Calculated properties

According to PET-MAD-S 1.6 (machine-learned potential), Sr4SSe3 [Pmmm, #47] has a volume per atom of 30 Å³/atom.